First-principles data

| crystal | space group | case | theory | remark | result |
|---|---|---|---|---|---|
| amorphous SiO₂ with 4.1 OH per 100 Å² of surface | - | SiH2I2 adsorbed, cell footprint 1.45 nm² | r2SCAN+rVV10 | one patch of a glass that a learned potential made; the slab has a lower form | closest approach of the molecule's I to any surface H atom 2.62 Å; Bader charge of the adsorbate 0.09 e |
| gaseous SiCl2⁺ | - | doublet, cation of: silicon dichloride | ωB97X-D3(BJ) | - | Si–Cl distance (center to ligand) 1.959 Å; angle between two Si–Cl bonds 122 ° |
| strontium disilicide | P4₃32 | r²SCAN geometry | DFT-PBEsol | it has a gap, or nearly one, in some functional, so may be no metal | product of bulk resistivity and electron mean free path, ρ₀λ, for constant mean free path 84.0 ×10⁻¹⁶ Ω m² |
| gas-phase dissociative ionization e⁻ + Zr(SiH3)(OMe)3 → Zr(OMe)3⁺ + SiH3 + 2 e⁻ | - | - | ωB97M-V//ωB97X-D3(BJ) | not checked against measurements | thermochemical threshold at 0 K 8.56 eV |
| monoclinic (P21/c) HfO2 with La on 12.5% of the cation sites, Ti on 6.25% of the cation sites and compensating vacancies on 3.12% of the O sites | - | stress-free, one quasi-random Hf26La4Ti2O62 cell | r2SCAN+rVV10 | not checked against measurements; the polar phase is strongly distorted | energy relative to the polar orthorhombic Pca2_1 phase -2.3 meV per formula unit |
| gaseous AuCl(vtms) | - | vtms: vinyltrimethylsilane | PBE0-D3(BJ) | - | permanent dipole moment 5.93 D; ε_HOMO -7.43 eV; computed frontier orbital energy gap 5.71 eV; zero-point vibrational energy 411.0 kJ/mol; entropy at 298 K and standard pressure 484 J/(mol K); harmonic wavenumber of the most intense infrared absorption 869 cm⁻¹ |
| amorphous InGaZnO₄ | - | Ga atom (bonded to 4 O; 3.82 Å from the defect) at an O vacancy (charge +2; the missing O was bonded to 3 In and 1 Ga; nearest metals In at 2.2 Å, Ga at 2.4 Å, In at 2.4 Å, In at 2.6 Å and Ga at 3.4 Å) | HSE06 on r2SCAN geometries | such values missed their lab check; a learned potential made the glass | nuclear quadrupole coupling constant C_Q of ⁷¹Ga -24.9 MHz |
| a free-standing (-101) film of 6 cation layers cut from monoclinic (P21/c) ZrO2 | - | bare | r2SCAN+rVV10 | not checked against measurements | average cation Bader charge in cation layer 1 from the surface (averaged over both surfaces) 2.59 e; average cation Bader charge in cation layer 2 from the surface (averaged over both surfaces) 2.66 e; average cation Bader charge in cation layer 3 from the surface (averaged over both surfaces) 2.67 e |
| scandium trialuminide | Pm3̄m | free-standing (111) nanofilm (thickness 3.07 nm), thickness of 13 atomic planes | DFT-r2SCAN | - | relaxed interlayer distance between layers 1 and 2 from the top 2.422 Å; relaxed interlayer distance between layers 2 and 3 from the top 2.386 Å; relaxed interlayer distance between layers 3 and 4 from the top 2.365 Å |
| Ge–H bond cleavage in the germanium cluster model GeH(GeH₃)₂-H by H₂F₃⁻ in aqueous solution | - | direct mechanism with no adduct intermediate, 3 additional explicit waters, etchant concentration 1 mol/L | r2SCAN-D4/SMD//B3LYP-D4 | this method missed its lab check; ωB97M-V's barriers for Ge and SiGe are far above those from measured etch rates | Gibbs free energy of activation ΔG‡ at 25 °C for the greatest climb from the reactants or any previously reached minimum 122.4 kJ/mol; log₁₀(k_TST/s⁻¹) per bond (25 °C, [etchant] = 1 M) -8.6 |
| Ga-Zn-O in the amorphous phase (Ga:Zn at. ratio 1:1) | - | Ga atom (neighbours O at 1.81, 1.84, 1.88 and 1.90 Å; nearest metal Zn at 3.03 Å; 4.19 Å from the defect) at an O vacancy (charge +1; the missing O was bonded to 2 Ga and 1 Zn; nearest metals Ga at 1.6 Å, Ga at 1.8 Å, Zn at 2.5 Å, Ga at 3.0 Å and Zn at 3.3 Å) | DFT-r2SCAN | not checked against measurements; a learned potential made the glass; this method's Ga and In couplings were 30 to 70% too small in two measured radicals; the isotropic part lacks core polarization; this form is never the stable one in HSE06 | isotropic ⁶⁹Ga hyperfine interaction A_iso 75.7 MHz; ⁶⁹Ga principal hyperfine coupling (smallest in magnitude) 71.0 MHz; principal ⁶⁹Ga HFCC (middle in magnitude) 71.5 MHz; largest-magnitude principal component of the gallium-69 hyperfine interaction 84.5 MHz |
| wurtzite-structure AlN containing 8.33 at.% strontium and 8.33 at.% hafnium relative to total cations | - | zero pressure, one Al₄₀Sr₄Hf₄N₄₈ SQS, single-domain state | DFT (LDA) | not checked against measurements | piezoelectric constant e33 1.66 C m⁻²; piezoelectric constant e31 -0.64 C m⁻²; piezoelectric constant e15 -0.42 C m⁻²; effective e31 of a clamped film -1.33 C m⁻² |